Simulation summary

Ni2Pd3VSi2Ge [Pm] was studied in SevenNet-l3i5 (machine-learned potential), where its incompressibility equals 179 GPa. An Ag substitutional on Na (Ag(Na)) in rock-salt sodium fluoride [Fm-3m] (1-in-16 replacement) was studied in PBE (remark: doubtful: it includes the strain energy of another functional's geometry), where its energy of substitution equals 3.66 eV. Within LDA, a neutral O vacancy defect (Vac(O)) in BNbO4 [I4_1/amd] (supercell of 36 atoms) is found to have an average outward relaxation of the first-neighbor shell around the defect of 0.145 Å and a maximum host-atom displacement Δr_max of 0.148 Å. Sn2SiGe3 [P3m1] was studied in LDA, where its electronic DOS in a window of about ±0.4 eV centered on the Fermi energy equals 0.093 states/eV per atom. Within SevenNet-0 (machine-learned potential), SnTiS4(110) surface [Imma] (film thickness 5.1 Å) is found to have a γ_surf of 0.23 J/m^2. Within r2SCAN, GaScO3(001) surface [Pnma] (film thickness 5.0 Å) is found to have a conduction band minimum below the vacuum level of 3.35 eV. ordered Zn0.5Cd0.5Se0.5S0.5 [Pm] was studied in PBEsol, where its excess enthalpy over a mechanical mixture of Pmn21 Zn2SeS and Pmn21 Cd2SeS equals 8.829 meV/atom. A neutral S vacancy defect (Vac(S)) (site 3 of 7) in ordered HfPtS3.5Se0.5 [P1] (24-site supercell, all Δμ = 0 relative to the elemental phases) was studied in r²SCAN+D3(BJ), where its energy of formation equals 2.03 eV. Within revTPSS, the (100) surface of ZrO2 [P42/nmc] (9.0 Å film) is found to have an ionisation energy of 5.08 eV. The (100) surface of LaRu2Si2 [I4/mmm] (6.3 Å film) was studied in PET-MAD-S 1.6 (machine-learned potential), where its γ_surf equals 2.10 J/m^2. The (11-20) surface of FeCo2 [P-3m1] (4.9 Å film) was studied in PBEsol, where its vacuum work function equals 4.37 eV. Within PBE, zinc-blende GeC [F-43m] is found to have a calculated bandgap energy of 1.64 eV. Within PBE, ordered PtGe0.5Si0.5(010) surface [P2_1/m] (film thickness 7.4 Å) is found to have an electronic DOS in a window of about ±0.2 eV centered on the Fermi energy of 0.387 states/eV per atom. A Ga substitutional on Cd (Ga(Cd)) in Zn3CdSO3 [Pm] (1 in every 4, with +1.5% equibiaxial strain parallel to (001) in the ordered crystal's frame) was studied in PET-OMat-S (machine-learned potential), where its energy of substitution equals -0.66 eV. Within PBE, MoTiGe2Si2 [C2] is found to have a smallest interatomic separation of 2.545 Å. Within SCAN, the (110) surface of BeZnSe2 [I-42d] (9.7 Å film) is found to have an ionisation energy of 6.17 eV.